{"compound": "2×1-reconstructed Si(001) with rebonded SB steps and no spectator adsorbates", "system": "reaction Cl* + H* → HCl(g) (recombinative desorption) at the two atoms of the upper terrace's last dimer (Ge-Cl and Ge-H), 4.73 nm² surface cell", "method": "r2SCAN+rVV10", "remark": "a structure isn't fully relaxed; the steps were kept buckled, though a level form with spins is lower in some methods", "ΔE_ZPE of the reaction, with the products at infinite separation [eV]": -0.06}